Simulation summary

According to r²SCAN with semicore states, an O atom (bonded to 1 In, 1 Ga and 1 Zn at 1.80 to 2.06 Å) in InGaZnO<sub>4</sub> in a low-density amorphous state at 5.24 g/cm³ (defect-free, quenched sample 4) (remark: such values missed their lab check; a learned potential made the glass) has a ¹⁷O QCC (C_Q) of 5.03 MHz.
According to RPBE//rev-vdW-DF2, CH<sub>2</sub>NH<sub>2</sub>* → CHNH<sub>2</sub>* + H* on Al/Sc-terminated Al<sub>3</sub>Sc(111) has an E<sub>TS</sub> − E<sub>IS</sub>, with the adsorbed reactant as initial state of 1.23 eV.
According to ωB97X-D3(BJ), gaseous MoH2(NHSi(NH2)3)Cp has a permanent dipole moment of 3.68 D.
At the HSE06 on r²SCAN geometries level, a Zn atom (neighbours O at 1.93, 2.05 and 2.08 Å; nearest metal Zn at 2.82 Å; 2.65 Å from the defect) with the most spin in its sphere at an O vacancy holding one H (charge 0; as H on metal; the missing O was bonded to 2 Ga and 1 Zn; nearest metals Ga at 1.8 Å, Ga at 1.9 Å, Zn at 2.6 Å, Ga at 3.5 Å and Zn at 3.6 Å) in amorphous In-Ga-Zn oxide (In:Ga:Zn = 1:3:2) (remark: a learned potential made the glass; this form is never the stable one in HSE06) shows a l = 0 component of the spin population in the atom's PAW augmentation sphere of 0.095 electrons, a p-projected spin density integrated over the atomic PAW sphere of 0.061 electrons and a local d spin magnetization in the PAW sphere of -0.002 electrons.
According to r²SCAN with HSE06 band edges, a Br<sub>C</sub> center in cubic diamond (carbon) has a most positive stable charge state of 3 e and a lowest stable charge state of -1 e.
According to r²SCAN+rVV10, single Cr adatom on a free-standing pristine 1T-HfSe<sub>2</sub> monolayer (remark: this method missed its lab check) has a binding strength at the deepest site, measured from the isolated atom (positive if bound) of 2.18 eV and an energy of the Cr atom at its global minimum site, bulk Cr as reference of 1.57 eV.
According to transition-state theory on optB88-vdW//r²SCAN+rVV10, the reaction HfCp(NMe2)3 → C11H22HfN3* + H* (by C-H scission; HfCp(NMe2)3 = (cyclopentadienyl)tris(dimethylamido)hafnium) at a full inhibitor layer of benzenethiol (bound by PhSH → C6H5* + S* + ½ H2; 1.9 per nm²), less one molecule per cell, on clean Ru(0001) surface (1.57 nm² cell, gas at 10 Pa) (remark: not checked against measurements; with estimated vibrations) has an Arrhenius parameter E<sub>a</sub> for the rate constant from the adsorbed state at 250 °C of 0.70 eV, a log10(k/s⁻¹) from the adsorbed state at 250 °C of 6.3, a log10(k<sub>rev</sub>/s⁻¹) at 250 °C of 6.0 and a log10 of the reactive sticking coefficient at 250 °C of 0.0.
According to PBEsol on HSE06 geometries, C<sub>O</sub>-V<sub>O</sub> in monoclinic hafnium oxide [P2<sub>1</sub>/c] (charge -1, spin 1/2, on the O site with 4 Hf at a mean 2.20 Å and the O site with 3 Hf at a mean 2.08 Å, about C1 symmetry, nucleus: Hf with 6 O at 2.09 to 2.29 Å and 1 C at 2.17 Å, 6.12 Å from the atom with the most spin) (remark: hardly checked against measurements for such a metal; the orbital term is left out, and may be large; the isotropic part lacks core polarization) has a ¹⁷⁷Hf isotropic hyperfine parameter a<sub>iso</sub> of 28.2 MHz and a dipolar ¹⁷⁷Hf hyperfine coupling constant T (A∥ = a<sub>iso</sub> + 2T) of 1.39 MHz.